orthorhombic PtCu2Al in Pmm2, No. 25 / HSE / mean density of states in a window of roughly ±0.2 eV centred on E_F 0.267 states/eV per atom / ⟨v_F⟩ 9.147 10⁵ m/s
orthorhombic K2Mg3GeP4 in C222, No. 21 / GGA-PBEsol / modulus of rigidity (Hill average) 13.48 GPa / Hill-averaged Young's modulus 34.53 GPa / ν_H 0.281 / aggregate compressional wave velocity V_P 4.294 km s⁻¹ / polycrystalline transverse sound velocity 2.372 km s⁻¹